DFT results

Ga2NAs(11-20) surface (No. 156), 3.6 Å film by PBE+D3(BJ) (remark: doubtful: it includes the strain energy of another functional's geometry) → E_surf 0.49 J m⁻²
Al2CS(11-20) surface (No. 160), 3.4 Å film by PET-MAD-S 1.6 (machine-learned potential) → E_surf 0.76 J m⁻²